Computed values

harmonic transition-state theory on RPBE//rev-vdW-DF2 run on dissociation of adsorbed SiHCH3 into SiCH3* and H* on Si-terminated TaSi2(10-12) (remark: the surface itself rearranges) finished: 200 °C forward rate constant, log10(k/s⁻¹) = 12.9, 300 °C forward rate constant, log10(k/s⁻¹) = 12.9, 400 °C forward rate constant, log10(k/s⁻¹) = 12.9
rev-vdW-DF2 run on α-cristobalite SiO2(101) with 4.9 single silanols per nm², band of the O-H stretch of OH bonded to Hf (the lower in wavenumber of 2 such; one mode per cell) at the reacting site after the step Hf-O-H* + SiCl4 → Hf-O-SiCl3* + HCl (earlier: HfCl4 binds at O-H and loses Cl as HCl, then H2O replaces the grafted group's Cl with OH, releasing HCl (three times)), 1.6 nm² cell (remark: such values missed their lab check in r2SCAN+rVV10; the product may have lower forms) finished: harm. freq. = 3688 1/cm